Simulation summary

- Al2In3PSb4 in #8, +4.5% shear, axes [010] and [001]: HSE06 theoretical energy gap 0.79 eV
- CZGS (Cu2ZnGeS4) in #40: LDA theoretical energy gap 0.00 eV; vs measured: Cu2ZnGeS4 (phase not stated): band gap = 1.95 eV